DFT results

crystal  space group  functional  remark  result
Y6Au4AlGa  Cmmm, no. 65  HSE06  doubtful: it includes the strain energy of another functional's geometry  energy relative to the I4/mmm ordering -1.797 meV atom⁻¹
CuBiS  P1, no. 1  PBEsol  -  ΔEf -0.14 eV/atom